Calculated properties

## Cs2CeIBr5 [Cm]
DD-r²SCANH results
calculated band gap: 3.07 eV

## orthorhombic YLaTe2O2 [Aea2]
HSEsol results
calculated band gap: 0.00 eV

## ScSe2, (001) slab, thickness ≈ 10 Å, S substituted for the outermost Se
HSEsol results
calculated band gap: 1.87 eV

## orthorhombic TiGe2O6 [C222]
HSE results
calculated band gap: 5.93 eV

## GaBP2 [P3m1], (11-20) surface, 8.7 Å film
HSE results
calculated band gap: 1.54 eV

## monoclinic scandium(III) telluride(0 1 0) [P21/m], 4.1 Å thick layer
HSE12s results
calculated band gap: 2.09 eV

## orthorhombic ZnCs2Si(0 1 0) [Cmcm], 19.4 Å thick layer
r²SCAN results
calculated band gap: 0.00 eV

## monoclinic Y2OBr2 [C2/m]
HSE06+D3(BJ) results
calculated band gap: 0.37 eV

## β-HfMo2O8 [C2/c]
evGW@r²SCAN results
calculated band gap: 5.37 eV

## monoclinic CrWV3 [C2/m]
HISS results
calculated band gap: 0.00 eV

## PtCsF6, (11-20) slab, ≈8-Å-thick layer, indices in the ordered crystal's lattice basis
HISS+SOC results
calculated band gap: 0.00 eV

## monoclinic NiIr4 [C2/m]
SOGGA results
calculated band gap: 0.00 eV

## InPd2Ti2, (100) slab, thickness t ≈ 11 Å (ordered-cell indices), Ag substitution at the outermost Pd sites
r²SCAN results
calculated band gap: 0.00 eV

## monoclinic Ni4La3Si2(0 1 0) [C2/m], 4.0 Å thick layer
HSE12 results
calculated band gap: 0.00 eV

## monoclinic TiAgScSeS3 [C2/m]
HSE results
calculated band gap: 0.48 eV

## ScAg2Zn [Cmcm]
SG4 results
calculated band gap: 0.00 eV